Computed values

| crystal | symmetry | case | theory | energy of substitution [eV] |
|---|---|---|---|---|
| TiMoAl6 | C2/m | Cd substituting for Al (next to 8 Al, 3 Mo and 1 Ti), 1 in 18 | DFT-r2SCAN | 1.11 |
| BrCN3Y2 | No. 65 | point defect S_N (next to 4 Y), 1/12 substitution | MACE-MPA-0 (machine-learned potential) | 0.65 |